{"formula": "C_Si near the interface of 4H-SiC(11-20) capped with nitrided SiO2", "case": "in 4H-SiC, 6.8 Å from interface 1, site coordinated by 4 C", "xc": "DFT-r2SCAN", "remark": "one site in one model; shallow levels aren't counted", "energetically favoured defect charge q throughout the energy gap of 4H-SiC [e]": 0.00}